{"formula": "MgAlSi", "sg": "Pnma", "case": "r2SCAN structure, axes b < a < c", "xc": "HSE06 + Boltzmann transport with a constant mean free path", "remark": "the same calculation in r2SCAN missed its lab check; a component's sign depends on the scattering that is assumed; so anisotropic that a polycrystal's value can lie far from the mean", "ordinary Hall coefficient R0 at 295 K in a weak field parallel to a (negative for electron-like carriers) [×10⁻¹⁰ m³/C]": -0.520, "ordinary RH at 295 K (H ∥ b, low-field limit, negative if electron-like) [×10⁻¹⁰ m³/C]": -2.65, "ordinary Hall coefficient R0 in the low-field limit (T = 295 K, H ∥ c, negative for electrons) [×10⁻¹⁰ m³/C]": -1.42, "orientationally averaged weak-field ordinary Hall coefficient at 295 K [×10⁻¹⁰ m³/C]": -1.53}
{"formula": "NRe3", "sg": "P-6m2, hexagonal", "xc": "RPBE + Boltzmann transport", "remark": "the same calculation in r2SCAN missed its lab check", "electrical resistivity due to phonon scattering at 373 K, current along a [μΩ·cm]": 24.0, "c-axis phonon-limited resistivity at 373 K [μΩ·cm]": 15.1, "ρph,avg at 373 K (average over directions) [μΩ·cm]": 20.1}
{"formula": "the reaction Mo(C6H6)(CO)3* → Mo(CO)3* + C6H6* on Mo(110) precovered with 11.4 O per nm²", "case": "1.75 nm² cell", "xc": "optB88-vdW//rev-vdW-DF2", "remark": "this method puts whole depositions too far uphill; the layer rearranges into a higher form than its reference, and a lower one may exist; the layer has a lower arrangement that the search missed", "energy of reaction with all species adsorbed separately [eV]": 0.15}
{"formula": "Si(001)-(2×1):H surface, apart from the reacting sites", "case": "reaction CH3* + H* → CH4(g) (recombinative desorption) at neighbouring atoms of two dimers in one row (Ge-CH3 and Ge-H), 2.36 nm² surface cell", "xc": "HSE06-D3(BJ)//r2SCAN+rVV10", "remark": "not checked against measurements; a state with two lone dangling bonds may have a lower, spin-polarized form", "ΔE_rxn (separated products) [eV]": 1.37, "ΔEr to the adsorbed product state, prior to desorption [eV]": 1.19, "desorption energy of the gas-phase product [eV]": 0.18}